First-principles data

Within vdW-DF2, substitutional B on the As site (6-fold site) in As2Se3 (arsenic triselenide) [C2/m, No. 12] (site fraction 1/12) (remark: doubtful: it includes the strain energy of another functional's geometry) is found to have a substitution energy of 0.3 eV.